Computed values

When monoclinic MoSc3Na3O8 (space group C2/m, no. 12) is calculated with r²SCAN+U, the energy separation to the next valence band of the same spin is 0.07 eV.